According to PET-OMat-S (machine-learned potential), CsK3In6 (I4mm) (remark: doubtful: the cell and its end members may not have kept one structure) has an energy of mixing from Cs2In3 and K2In3 in the I4/mmm structure of 2.688 meV/atom. According to HSE06 hybrid DFT, CsKIn3 (I4/mmm) (remark: doubtful: it includes the strain energy of another functional's geometry) has an energy of mixing from Cs2In3 and K2In3 in the I4/mmm structure of 1.445 meV/atom.